Calculated properties

Compound; Space group; System; Theory; Remark; Result
Nb₂CoCu; No. 139; -; r2SCAN; -; B_0 189 GPa
Ca2Pt2In; C2/c; -; MS-PBEl; -; electronic DOS in a window of about ±0.2 eV centered on the Fermi energy 0.334 states/eV per atom
Ru₄Co₂PtNi; No. 38; -; N12; -; magnetic moment per atom 0.39 μB per atom
LaIrRhPt3; Imma; -; PBEsol; -; formation energy -0.57 eV per atom
CH4N2O; P21212; at 2 GPa; r²SCAN+D3(BJ); without LO-TO splitting; highest phonon wavenumber at q = 0 (without LO–TO splitting) 3598 1/cm
V2MoIr9; P4/mmm; -; PBEsol+DMFT; -; "highest long-lived on-site d-electron moment in the paramagnetic (PM) phase 0.217 μ_B; maximum short-time (τ = 0) d-shell moment 1.827 μ_B; quasiparticle mass renormalization 1.123"
Rh₃Cu₂Ag₂; No. 38; -; LDA; -; magnetic moment per atom 0.00 μB per atom
Ca₅Pt₄; No. 12; +2.25% (001) biaxial strain; PBEsol; -; "total energy per atom referenced to zero strain 5.730 meV per atom; mean biaxial stress (tension positive) 1.782 GPa"
TiW₂NiSi₄; No. 6; +1.2% [010] uniaxial strain; r2SCAN; -; largest Ti–ligand distance in the first coordination shell 2.719 angstrom
RbLi₃S₂; No. 12; -; r2SCAN; -; CBM effective mass 0.39 m_e
C₂N₄O₄Se₃; No. 15; -; rVV10; -; formation energy 0.32 eV per atom
ZrTiS4; C2/m; -; MACE-MPA-0 (machine-learned potential); -; average volume per atom 22.4 Å^3/atom
NaNbTe₂; No. 187; -; HISS+SOC; -; "computed lowest direct band-gap energy E_dir 0.961 eV; hole eff. mass (directional harmonic avg.) 0.322 m_e; shear modulus (VRH average) 27.72 GPa; Young's modulus (Voigt–Reuss–Hill average) 70.74 GPa; C11 107.7 GPa; C12 28.11 GPa"
PbCdSe₂; No. 156; -; evGW0@r²SCAN; -; computed VBM–CBM gap 1.60 eV
MnMoFe2As4; Pm; -; PET-OMat-S (machine-learned potential); without LO-TO splitting; highest phonon wavenumber at q = 0 (without LO–TO splitting) 291 1/cm
RbYIn₂Br₆; No. 146; -; HSE06; -; average volume per atom 41.0 Å^3/atom